Computed values

PtNiSi$_2$ in P4mm / DFT-PBEsol / a-axis length: 3.266 Å / c-axis length: 4.848 Å / density: 9.953 g/cm^3 / average nearest-neighbour interatomic distance: 2.351 Å
BaPbZr$_2$O$_6$ in Pmm2, +2% biaxial strain in the (001) plane / DFT-r2SCAN / a-axis length: 4.273 Å / lattice constant b: 8.538 Å / c-axis length: 4.165 Å / density: 6.809 g/cm^3 / average nearest-neighbour interatomic distance: 2.212 Å / minimum distance from Ba to its nearest neighbors: 2.928 Å